Calculated properties

Within DFT (LDA), K2HSBr (P21/m) is found to have a calculated smallest direct gap of 3.444 eV.